Simulation summary

Q: What does DFT (r2SCAN) give for Zn₄Ag₃Co (space group P4/mmm)?
A: The resistivity × MFP, worst axis is 24.1 ×10⁻¹⁶ Ω m².

Q: What does r²SCAN+rVV10 give for SnHgBaS₄ (space group Ama2)?
A: The average Bader charge of Ba is 1.54 e, the average Bader charge of Hg is 0.59 e, the average Bader charge of Sn is 1.60 e and the average Bader charge of S is -0.93 e.

Task: estimate the DFT (r2SCAN) result for Au₁₂Ge (space group Im3̄).
Answer: B0 139 GPa

Task: estimate the r²SCAN+rVV10 result for TbBaNaCl₆ (space group P3̄1c) (remark: 4f levels left out).
Answer: formation energy relative to the convex hull 59 meV atom⁻¹ and theoretical density 3.22 g/cm³